Q: What does linear response in r2SCAN give for Ti3CAs (No. 63)?
A: The electron-phonon coupling λ is 0.30.

Q: What does linear response in r2SCAN give for LaMg4Cu (No. 189)?
A: The electron-phonon coupling λ is 0.35.

Task: estimate the linear response in PBEsol result for Ca3Al4Si6 (No. 164).
Answer: electron-phonon coupling λ 0.29

Q: What does linear response in r2SCAN give for ZrCu4Si2 (P42/mnm)?
A: The electron-phonon coupling λ is 0.29.

Task: estimate the linear response in PBEsol result for CoIn3 (No. 136).
Answer: electron-phonon coupling λ 0.18

Q: What does linear response in r2SCAN give for MoGeAs (No. 12) (spin-orbit: if heavy)?
A: The electron-phonon coupling λ is 0.15.

Q: What does linear response in r2SCAN give for Sc3MgRh2 (No. 123)?
A: The electron-phonon coupling λ is 0.18.

Q: What does linear response in r2SCAN give for CaMg4Ag2 (No. 136)?
A: The electron-phonon coupling λ is 0.27.